Simulation summary

1. gallium nitride (GaN), As-on-N substitution paired with an As-on-N substitution, lowest-energy configuration for each charge state: DD-r²SCAN (remark: not checked against measurements) relaxation volume at charge +2, Fermi level at the top of the valence band 31.8 Å^3, relaxation volume (charge state +2, electron reservoir at the CBM) 43.9 Å^3, dE_f/dε_∥ ((001) biaxial strain, tension positive, charge state +2, EF = E_VBM) -529 meV/%, strain sensitivity of the defect formation energy under [100] uniaxial tensile stress, signed minimum over orientations (q = +2, Fermi level at VBM) -264 meV/%, maximum strain derivative of the defect formation energy over orientations, uniaxial tension along [100], charge state +2, Fermi level at the VBM -6 meV/%
2. gallium arsenide (GaAs), Cu-on-Ga substitution paired with a vacant As site, lowest-energy configuration for each charge state: hybrid DFT (HSE06) P_min (q = +1, EF at VBM), lowest principal value of the elastic dipole tensor Pij (P > 0 for expansion) 3.0 eV, middle of the three eigenvalues of the elastic dipole P, charge state q = +1, Fermi level pinned at the VBM, P > 0 for expansion 8.4 eV, highest principal component of the elastic dipole tensor, P_max (charge state +1, Fermi level at the valence band maximum, positive for expansion of the host) 8.4 eV
3. Al3Sc (space group Pm-3m), Mo migration by the vacancy mechanism, on Al's site, paired with a vacancy of Al: RPBE on r²SCAN geometries (remark: the same calculation in r2SCAN missed its lab check) Q at fixed vacancy concentration 1.79 eV
4. Ti(NMe2)4 adsorbed on hydroxylated anatase TiO2(001), with 4.7 terminal OH per nm², coverage 0.78 per nm², reacted: TiC8H25N4 (with H from the surface, on O): rev-vdW-DF2//r²SCAN+rVV10 (remark: not checked against measurements; the real surface's reconstruction is left out; other products may be lower) energy change on reactive adsorption of the gas-phase molecule (negative if exothermic) -1.89 eV